Computed values

formula	space group	case	method	remark	result
beta-boron trioxide	Cmc2_1	calculated at 300 K	DFT (r2SCAN)	-	frequency at 50% cumulative lattice thermal conductivity for 100 nm grains 245 1/cm; frequency at 90% cumulative lattice thermal conductivity for 100 nm grains 477 1/cm
orthorhombic Pr-Cu-Sn compound Pr3Cu4Sn4	Immm	-	DFT (r2SCAN)	-	energy of the highest-frequency phonon mode 25 meV
tetragonal BiCrSnO6 (bismuth chromium tin oxide)	P4_2nm	-	r2SCAN+U and HSE06	signs depend on the cell's orientation	piezoelectric coefficient d15 0.4 pC/N; piezoelectric coefficient d31 0.3 pC/N; piezoelectric coefficient d33 -0.4 pC/N
rhombohedral SrMn3(CO3)4	R32	-	r2SCAN+U	-	energy above the convex hull 20 meV per atom; crystal density 3.59 g/cm³
cubic spinel germanium(IV) nitride	-	mobile holes (h⁺)	HSE06 with spin–orbit coupling	-	(PF/τ)_max (300 K) 74 ×10¹⁰ W/(m K² s); (PF/τ)_max (600 K) 100 ×10¹⁰ W/(m K² s); (PF/τ)_max (900 K) 110 ×10¹⁰ W/(m K² s)
orthorhombic K2YNb5O15 (potassium yttrium niobium oxide)	Cmmm	-	DFT (r2SCAN)	-	shortest Nb–O bond length 1.90 Å; shortest Y–O bond length 2.36 Å; shortest K–O bond length 2.88 Å
HfTiSi2O8	I-4m2	-	DFT (r2SCAN)	-	mean Hf on-site force constant 410 N/m; mean Ti on-site force constant 277 N/m; mean Si on-site force constant 732 N/m; mean O on-site force constant 322 N/m
MnInCr2O6	P1	-	r2SCAN+U and HSE06	-	maximum e33 over all directions 1.04 C/m2; largest longitudinal piezoelectric charge coefficient 5.5 pC/N; highest piezoelectric d constant for shear deformation 7.9 pC/N; magnitude of dh 2.5 pC/N; longitudinal piezoelectric g constant maximised over direction 44.1 mV m/N; highest electromechanical coupling constant K² (thickness mode) 3.3 %
tetragonal zinc aluminum selenide	I-4	calculated at 300 K	DFT (r2SCAN)	-	phononic part of the thermal conductivity for heat flow along the crystallographic a axis 8.7 W m⁻¹ K⁻¹; b-direction phonon thermal conductivity kph 8.7 W m⁻¹ K⁻¹; lattice thermal conductivity along the c axis 11 W m⁻¹ K⁻¹
triclinic Sc11Nb3O24 (scandium niobium oxide)	P1	mobile holes (h⁺)	r2SCAN with spin–orbit coupling	-	S (600 K, doping 1e+18 cm⁻³) 775 uV/K; S (600 K, doping 1e+19 cm⁻³) 577 uV/K; S (600 K, doping 1e+20 cm⁻³) 379 uV/K; S (600 K, doping 1e+21 cm⁻³) 186 uV/K
tetragonal LiRh2Si2 (lithium rhodium silicide)	P4/mbm	-	DFT (r2SCAN)	-	square root of the mean-square Fermi velocity 0.66 ×10⁶ m/s; ω_log 13 meV; coupling-weighted RMS phonon energy 23 meV; EPC constant λ × second moment of the phonon energy ⟨ω²⟩ 200 meV²; phonon energy at which the cumulative electron-phonon coupling λ(ω) reaches half its total 14 meV; energy of the highest-frequency phonon mode 58 meV
CdI2-type vanadium diiodide	-	calculated at 300 K	r2SCAN+U+rVV10	-	v_median of heat carriers along the axis of largest κ 1.5 km/s; κ-weighted median phonon lifetime for transport along the most conductive direction 22 ps
orthorhombic Cu2GeSeS2	Imm2	-	DFT (r2SCAN)	-	mean Cu on-site force constant 66 N/m; mean Ge on-site force constant 198 N/m; mean Se on-site force constant 123 N/m; mean S on-site force constant 159 N/m
monoclinic BaW2TeO9	P2_1	-	hybrid DFT (HSE06)	-	electronic part of the relative permittivity (εel) 3.95; n 1.99; birefringence δ 0.102; below-bandgap Fresnel reflectance 0.109; electronic contribution to the polarizability 21.8 Å³ per formula unit
AgMgInSe3	Cm	-	r2SCAN with spin–orbit coupling	The undoped crystal's own electrons and holes change the coefficient by 10 μV/K or more up to 10¹⁸ per cm³ at 600 K and up to 10¹⁹ at 900 K, and the second set's often at heavier doping and lower temperature too. Those values hang on the gap, and on giving electrons and holes the same relaxation time. r2SCAN usually makes a gap too narrow. HSE06 gives these bands a gap of 1.21 eV	intrinsic S at T = 600 K (DOS scattering model) -552 uV/K; intrinsic S at T = 900 K (DOS scattering model) -362 uV/K
ZnScAlS4	Imma	-	DFT (r2SCAN)	-	Zn RMS displacement per axis at 298 K 0.097 Å; Sc RMS displacement per axis at 298 K 0.091 Å; Al RMS displacement per axis at 298 K 0.092 Å; S RMS displacement per axis at 298 K 0.084 Å